First-principles data

crystal  space group  functional  result
LiTlRuBr6  P312  r²SCAN+rVV10  E(VB) − E(VB−1) in the spin channel of the valence-band maximum 0.14 eV
C6H16N6O6  P21/c  r²SCAN+rVV10  conduction-band density-of-states effective mass 9.2 m₀; N_c at room temperature 6.9e+20 cm^-3; spacing of the two lowest CBs 0.00 eV; hole mass 37 m₀; hole DOS effective mass 20 m₀; N_V (300 K) 2.3e+21 cm^-3